{"formula": "krypton", "sg": "Pm3̄n, cubic", "xc": "r²SCAN+D3(BJ)", "lowest ω_opt(Γ) (< 0 if imaginary) [1/cm]": 10.97}
{"formula": "Ti₆Mn₃Al₂Tl", "sg": "Cmmm, orthorhombic", "xc": "hybrid DFT (HSE06)", "calculated energy band gap [eV]": 0.0}
{"formula": "Ti3Al5", "sg": "P4/mmm", "case": "on the lattice of Ti3Pd5", "xc": "BEEF-vdW", "D(E) averaged from about 0.2 eV below to about 0.2 eV above EF [states/eV per atom]": 1.316}
{"formula": "Cu₂Al₂S₃Te", "sg": "C2, monoclinic", "xc": "DFT (r2SCAN)", "E_f [eV/atom]": -0.8}
{"formula": "TiGe2O6", "sg": "P-31m", "case": "on the lattice of ZrGe2O6", "xc": "DFT (PBEsol)", "lowest ω_opt(Γ) (< 0 if imaginary) [1/cm]": -142.9, "average electronic part of the relative permittivity": 6.409, "n∞ (orientational average)": 2.531, "double refraction (ne − no)": 0.233}
{"formula": "MgAg2SbS4", "sg": "I-42m", "xc": "DFT (PBEsol)", "D(E) averaged from about 0.2 eV below to about 0.2 eV above EF [states/eV per atom]": 0.375, "VRH shear modulus G [GPa]": 8.65, "E_Hill [GPa]": 24.71, "elastic stiffness constant C11 [GPa]": 68.06, "elastic stiffness constant C12 [GPa]": 54.95, "elastic stiffness constant C13 [GPa]": 53.22}
{"formula": "ordered Zn₀.₂Cd₀.₈Se", "sg": "I4̄, tetragonal", "xc": "DFT (LDA)", "remark": "doubtful: it includes the strain energy of another functional's geometry", "E_f [eV/atom]": -0.5}
{"formula": "Y2PdAg", "sg": "P4/mmm", "case": "+2% biaxial strain in the (110) plane", "xc": "optPBE-vdW", "remark": "without LO-TO splitting", "highest phonon wavenumber at q = 0 (without LO–TO splitting) [1/cm]": 156}
{"formula": "vacancy-ordered double perovskite cesium zirconium bromide", "xc": "PET-OMat-S (machine-learned potential)", "mean atomic volume [A^3/atom]": 40}
{"formula": "ScAlN2", "sg": "R3m", "case": "-2% biaxial strain in the (11-20) plane", "xc": "DFT (r2SCAN)", "mean atomic volume [A^3/atom]": 12}
{"formula": "HZnOF", "sg": "Pnma, orthorhombic", "case": "+3% [100]/[010] shear strain", "xc": "DFT (LDA)", "calculated energy band gap [eV]": 2.5, "measured": "unstrained HZnOF (Pna21): optical gap = 3.6 eV (298 K, direct transition assumed in Tauc analysis, UV-Vis Tauc plot)"}
{"formula": "Ba4SnP", "sg": "P4/mmm", "case": "on the lattice of Sr4SnP", "xc": "DFT (LDA)", "D(E) averaged from about 0.2 eV below to about 0.2 eV above EF [states/eV per atom]": 0.716}
{"formula": "SrCaAl₄O₈", "sg": "F4̄3m, cubic", "xc": "DFT (PBEsol)", "lowest ω_opt(Γ) (< 0 if imaginary) [1/cm]": 174.0, "average electronic part of the relative permittivity": 3.474, "n∞ (orientational average)": 1.864, "double refraction (ne − no)": 0.000}
{"formula": "Sc6Ga2O", "sg": "Fm-3m", "xc": "HSEsol", "D(E) averaged from about 0.2 eV below to about 0.2 eV above EF [states/eV per atom]": 0.805}
{"formula": "TaAlPt₄", "sg": "F4̄3m, cubic", "xc": "EAM (force field)", "VRH shear modulus G [GPa]": 39.68, "E_Hill [GPa]": 110.9, "elastic stiffness constant C11 [GPa]": 225.1, "elastic stiffness constant C12 [GPa]": 157.7, "elastic stiffness constant C44 [GPa]": 44.24, "ν (Hill average)": 0.397}
{"formula": "Ti₂WB₂", "sg": "P4/mbm, tetragonal", "xc": "DFT (r2SCAN)", "mean atomic volume [A^3/atom]": 11}
{"formula": "Cs₃Rb₂CuSb₂", "sg": "R3̄m, rhombohedral", "case": "+1.5% [0001]/[112̄0] shear strain", "xc": "DFT (r2SCAN)", "calculated minimum direct band gap [eV]": 1.687}
{"formula": "ScZrRuIr", "sg": "F4̄3m, cubic", "xc": "mBEEF", "E_f [eV/atom]": -0.9}
{"formula": "Sr₂SCl₂", "sg": "R3̄m, rhombohedral", "xc": "rev-vdW-DF2", "remark": "without LO-TO splitting", "highest phonon wavenumber at q = 0 (without LO–TO splitting) [1/cm]": 235}
{"formula": "RbCu2VS4", "sg": "Ama2", "case": "+6.75% shear strain between [100] and [010]", "xc": "hybrid DFT (HSE06)", "remark": "doubtful: a label or description may not fit the structure that was computed", "longest Rb bond length in the first coordination shell [Å]": 4.515}
{"formula": "AgPt₃", "sg": "Pmmm, orthorhombic", "xc": "r²SCAN+rVV10", "calculated energy band gap [eV]": 0.0}
{"formula": "Mg4Te3S", "sg": "Cm", "xc": "DFT (PBEsol)", "E_f [eV/atom]": -0.9}
{"formula": "A15 Nb₃Ir", "xc": "DFT (r2SCAN)", "D(E) averaged from about 0.4 eV below to about 0.4 eV above EF [states/eV per atom]": 0.680}
{"formula": "Cu₂GaAlOSe₃", "sg": "P1, triclinic", "xc": "r²SCAN+D3(BJ)-ATM", "calculated minimum direct band gap [eV]": 0.483}